Compound, Symmetry, System, Method, Remark, Result, experimental value
SnS2O6, P-3m1, -, HSE06+D3(BJ), -, theoretical band gap 4.5 eV, -
ZrSnSSe3, Cm, +1.6% biaxial strain in the (100) plane, r²SCAN+D3(BJ), -, "density of states within about 0.2 eV of the Fermi level 0.142 states/eV per atom; energy relative to the unstrained cell 4.680 meV/atom; mean in-plane stress, positive in tension 1.802 GPa", -
LaSn, Cmcm, strained +1.5% in shear between [100] and [010], r2SCAN, -, mean distance to the nearest neighbour 3.186 Å; shortest distance from La to its first shell of neighbours 3.331 Å; longest distance from La to its first shell of neighbours 3.623 Å, -
Sr4Al5Sn, Amm2, -, WC, -, theoretical band gap 0.0 eV, -
CdGeBr4, C2/m, -, r²SCAN+rVV10, -, volume 29 Å³ per atom, -
NiTa3Nb2Ru6, P4mm, -, HISS, -, volume 15 Å³ per atom, -
TiCoCu, I4mm, -, PBEsol, -, lattice constant a 3.033 Å; lattice constant c 8.022 Å; density 7.667 g/cm³; mean distance to the nearest neighbour 2.487 Å; shortest distance from Ti to its first shell of neighbours 2.457 Å; longest distance from Ti to its first shell of neighbours 3.033 Å, -
CsAgZnSe2, Cmme, -, MACE-MPA-0 (machine-learned potential), -, shear modulus (Hill average) 7.45 GPa; Young's modulus (Hill average) 19.54 GPa; Poisson's ratio (Hill average) 0.311; longitudinal speed of sound in a polycrystal 2.332 km/s; transverse speed of sound in a polycrystal 1.220 km/s; elastic Debye temperature 129.6 K, -
ZnGaAlS4, I-4, -2.4% biaxial strain in the (001) plane, r2SCAN, -, lattice constant a 5.175 Å; lattice constant c 10.62 Å; density 3.390 g/cm³; mean distance to the nearest neighbour 2.266 Å; shortest distance from Zn to its first shell of neighbours 2.324 Å; longest distance from Zn to its first shell of neighbours 2.324 Å, -
TiPt2CoGe2, P-6m2, -, HSE06, -, density of states within about 0.2 eV of the Fermi level 0.366 states/eV per atom; spin polarisation near the Fermi level 3.76 %; largest spin moment on one atom 1.878 μB, -
C2H4O2SSe, Pc, -2% [010] uniaxial strain, HSE06+D3, -, longest distance from O to its first shell of neighbours 1.432 Å, -
Fr4ZnP2, R-3m, -, HSE06, -, theoretical smallest direct gap 1.244 eV; hole mass (harmonic mean over directions) 1.033 m_e, -
Sc3InAl2N6, Amm2, -, HSE06, -, lattice constant a 4.425 Å; lattice constant b 4.441 Å; lattice constant c 12.99 Å; density 5.043 g/cm³; mean distance to the nearest neighbour 2.083 Å; shortest distance from N to its first shell of neighbours 2.002 Å, -
CrAu7, P4/mmm, -, PET-OMat-S (machine-learned potential), -, shear modulus (Hill average) 18.52 GPa; Young's modulus (Hill average) 52.86 GPa; elastic constant C11 141.6 GPa; elastic constant C12 99.17 GPa; elastic constant C13 116.7 GPa; elastic constant C33 135.7 GPa, -
Zn5Ir6Al, Immm, +2% uniaxial strain along [100], r2SCAN, -, longest distance from Ir to its first shell of neighbours 2.632 Å; mean transverse strain -0.556 %, -
Re5S2Se4Te4, P3m1, -, r²SCAN+rVV10, -, density of states within about 0.4 eV of the Fermi level 0.738 states/eV per atom, -
6H-ZnS, -, -1.5% [11-20] uniaxial strain, HSE06, doubtful: the cell may not be fully relaxed, lattice constant a 3.833 Å; lattice constant c 18.84 Å; density 4.095 g/cm³; mean transverse strain 0.401 %, "unstrained ZnS (6H, P63mc): a = 3.82, c = 18.71 Å, density = 4.099 g/cm³"
RbLiMoO4, P31c, -, HSE06, -, volume 18 Å³ per atom, -
Co4InSn2Sb, I4/mmm, in the unit cell of Ag4InSn2Sb, PBEsol+DMFT, -, largest lasting moment of a d shell in the paramagnet 1.244 μB; largest instantaneous moment of a d shell 1.702 μB; mass enhancement of the quasiparticles 3.688, -
Cu3SbS4, P-43m, P-42m site ordering, r2SCAN, doubtful: a label or description may not fit the structure that was computed, density 4.718 g/cm³; mean distance to the nearest neighbour 2.308 Å, "Cu3SbS4 (famatinite, I-42m): density = 4.52 g/cm³ (given as specific gravity)"
HfCuGa, Pnma, -, PBEsol, -, energy of formation -0.4 eV per atom, -
SrPd5Ga2, Immm, (100) in-plane biaxial strain of +1.2%, r²SCAN+D3(BJ), -, density of states within about 0.2 eV of the Fermi level 0.293 states/eV per atom, -
Sn2SiGe5C2, Cm, (001) in-plane biaxial strain of +2%, vdW-DF2, -, density of states within about 0.2 eV of the Fermi level 0.076 states/eV per atom, -
PdTe2Br6, P-1, under an applied pressure of 8 GPa, HSE06+D3(BJ), -, theoretical smallest direct gap 1.861 eV; hole mass (harmonic mean over directions) 0.705 m_e, -
antifluorite Mg2Ge, -, +1% [001] uniaxial strain, LDA, -, median energy of the optical transitions 2.627 eV, -
MnRuBr6, C2/m, (010) in-plane biaxial strain of -1.6%, r²SCAN+rVV10, -, lattice constant a 6.330 Å; lattice constant b 11.34 Å; lattice constant c 6.306 Å; density 4.962 g/cm³; mean distance to the nearest neighbour 2.492 Å; shortest distance from Br to its first shell of neighbours 2.441 Å, -
Ba3MnSb2O6, P-3m1, -, PBEsol, -, density of states within about 0.4 eV of the Fermi level 0.195 states/eV per atom; spin polarisation near the Fermi level 19.33 %; largest spin moment on one atom 4.026 μB, -
PbMoF6, P312, -, CHGNet 0.3.0 (machine-learned potential), -, volume 18 Å³ per atom, -
Ba2BiAsO2Te3, Cm, -, MACE-MPA-0 (machine-learned potential), -, energy of formation -1.4 eV per atom, -
RbMgCuTe2, I-4m2, "uniaxial [110] strain of +3%, laterally clamped", r2SCAN, -, mean electron mass 0.20 electron masses, -
MgMn5Te6, P3m1, -, LDA+U, -, net moment 2.1 μB per atom, -
AgIn5, Cmmm, (100) in-plane biaxial strain of -0.8%, PET-OMat-S (machine-learned potential), doubtful: it relaxed to a cell whose proportions differ from the given one's by over 8%, "energy relative to the unstrained cell 0.289 meV/atom; mean in-plane stress, positive in tension -0.162 GPa", -